First-principles data

Sr2Zr5N8 in Cm by r²SCAN -> total magnetic moment per atom 0.00 μ_B/atom
ScK3Br6 in #15 by r²SCAN+rVV10 -> total magnetic moment per atom 0.00 μ_B/atom